With DFT-r2SCAN, we obtain for Be (P6_3/mmc, no. 194) (+1.2% uniaxial strain parallel to [0001]) a resistivity from phonons at 300 K (along c) of 4.276 μΩ cm and an electrons' mean free path at 300 K of 68.24 nm. In experiments on unstrained Be (P63/mmc), the resistivity is 3.58 μΩ cm (single crystal, along c, at normal temperature). Calculations on ZrTaC2 (P4/mmm, no. 123) (1/1 superlattice) with DFT-PBEsol yield a resistivity from phonons at 300 K (along c) of 14.00 μΩ cm, an electron-phonon coupling constant λ of 0.578 and an electrons' mean free path at 300 K of 6.442 nm.